First-principles data

HSE06 gives Nb2TiZrN2 [Pm] (on the lattice of ZrTiMo2N2) a N(E) within ~0.2 eV of EF of 0.240 states/eV per atom.
r²SCAN+rVV10 predicts that Zr3Pb [P63/mmc] (on the lattice of Zr3Ga) has a N(E) within ~0.2 eV of EF of 0.726 states/eV per atom.
AM05 gives GaMoHfC [P-3m1] a N(E) within ~0.2 eV of EF of 0.317 states/eV per atom.
HSE06 predicts that Au2SiSb [R-3m] has a N(E) within ~0.2 eV of EF of 0.340 states/eV per atom and a Fermi velocity averaged over the Fermi surface of 12.21 10⁵ m/s.